crystal & system & theory & remark & lower limit of log10 of the uptake rate on Ru(0001) over that on SiO2 (150 °C) & lower limit of log10 of the uptake rate on Ru(0001) over that on SiO2 (250 °C) & upper limit of log10 of the uptake rate on Ru(0001) over that on SiO2 (150 °C) & upper limit of log10 of the uptake rate on Ru(0001) over that on SiO2 (250 °C) \\
\hline
bare Ru(0001) surface relative to amorphous SiO$_2$ with 4.1 OH nm⁻² & initial uptake of AlCl3 after the inhibitor (dimethylamino)trimethylsilane (100 Pa; a full layer wherever it stays), precursor pressure at the surface 10 Pa & transition-state theory on optB88-vdW//r2SCAN+rVV10 (no better than guessing on published processes) & r2SCAN+rVV10 missed its lab check on sticking probabilities; first steps on ideal surfaces, not a film's selectivity; one patch of a glass that a learned potential made; the limits are for a further step that takes 1 s or no time; the reference surface relaxed to a lower form; the slab has a lower form; this approach missed its lab check on selectivity; uptake on Ru(0001) is rough; uptake on SiO2 may be too high & 3.3 & 3.0 & 8.3 & 7.7 \\